First-principles data

Crystal, Symmetry, Method, Hole mass (harmonic mean over directions) [m_e]
lanthanum silver oxide La3AgO6, "P2/m, no. 10", vdW-DF2, 2.955